DFT results

Crystal & Space group & Method & Hyperbolic bandwidth [eV] & Chroma C* & CIE L* & Color coordinate a* & Color coordinate b* & Minimum plasma frequency over polarization directions [eV] \\
\hline
NiP & Pbca, orthorhombic & r2SCAN+rVV10 & 0.00 & 4 & 77 & 2 & 3 & 2.36 \\
Sr4Ta25O40 & P2/m, monoclinic & r²SCAN & 0.00 & 3 & 64 & -3 & -2 & 1.52 \\
ZrMoSi & Pnma & r²SCAN & 0.00 & 3 & 78 & 0.00 & 3 & 2.66 \\
CaGaGe & P6_3/mmc, hexagonal & r²SCAN & 0.00 & 2 & 76.8 & 1 & 1 & 1.83 \\
FeCo5Al4 & R-3m, rhombohedral & r²SCAN & 0.02 & 5 & 78.6 & -5 & 0.0 & 0.34 \\
TaRhP & Pnma & r²SCAN & 0.00 & 3 & 77 & 1 & 2 & 3.07 \\
Ti4TaC4 & I4/m & r2SCAN+rVV10 & 0.00 & 8 & 77 & 2 & 8 & 3.28 \\
Na2MgTl & P6_3/mmc, hexagonal & r²SCAN & 0.00 & 1 & 80.6 & -1 & 0.0 & 3.22 \\
Ti3Zn2Ga & Cmmm & r²SCAN & 0.00 & 3 & 77.2 & 0.00 & 3 & 2.90 \\
Pd13Ge2 & C2/m, monoclinic & r²SCAN & 0.00 & 4 & 84 & 1 & 4 & 3.47 \\
Dy3Se2 & R-3m, rhombohedral & r2SCAN+rVV10 & 0.00 & 19 & 74 & 3 & 19 & 2.78 \\
V3Te & Pm-3n, cubic & r²SCAN & 0.00 & 1 & 84 & 1 & 0.0 & 3.78 \\
MnFeGa2 & I4/mmm, tetragonal & r2SCAN+rVV10 & 0.00 & 1 & 75 & -1 & 0.0 & 3.27 \\
Zr3Zn2O & P4_132, cubic & r²SCAN & 0.00 & 6 & 77 & 3 & 5 & 2.36 \\
PbHgS & Cmme, orthorhombic & r2SCAN+rVV10 & 0.00 & 5 & 70 & 4 & -3 & 2.35 \\
CaZnBi2 & I4/mmm & r²SCAN & 1.04 & 12 & 74.8 & 0.00 & -12 & 0.99 \\